Computed values

Crystal & Space group & Theory & E$_{f}$ [eV/atom] \\
\hline
Rb$_{4}$SnO$_{3}$ & Cc & r2SCAN+rVV10 & -1.47 \\